DFT results

ordered Hf<sub>0.5</sub>Zr<sub>0.5</sub>O<sub>2</sub> (Pc, No. 7), defect pair of a tantalum dopant on a hafnium site and an oxygen vacancy, polar orthorhombic phase, Hf and Zr in alternate (001) planes, charge -2, spin 1/2, on the O site with 1 Hf and 2 Zr at a mean 2.11 Å, about C1 symmetry, nucleus: Zr with 6 O at 2.03 to 2.31 Å, 3.06 Å from the atom with the most spin
functional: HSE06
remark: hardly checked against measurements for such a metal; the isotropic part lacks core polarization
⁹¹Zr anisotropic hyperfine coupling constant b (A∥ = a + 2b): -6.32 MHz